DFT results

Os2TaMg [No. 123] / hybrid DFT (HSE06) / average DOS within approximately ±0.4 eV of the Fermi level: 0.513 states/eV per atom / VRH shear modulus G: 109.3 GPa / E_VRH: 280.6 GPa / Poisson's ratio (Hill): 0.283 / longitudinal sound speed in the polycrystalline material: 4.775 km s⁻¹ / speed of sound (shear waves, polycrystal): 2.627 km s⁻¹
wurtzite aluminium nitride / DFT (LDA) / CBM effective mass: 0.31 m_0
In2AgAu6Sb [No. 8], point defect Pb_{In} (10-fold site), 1 of 6 replaced / DFT-PBEsol / average DOS within approximately ±0.4 eV of the Fermi level: 0.304 states/eV per atom
MoNbTaP3 [No. 38], point defect V_{P}^× (next to 2 Nb and 4 Ta), 30-atom host supercell / hybrid DFT (HSE06) / average DOS within approximately ±0.4 eV of the Fermi level: 0.304 states/eV per atom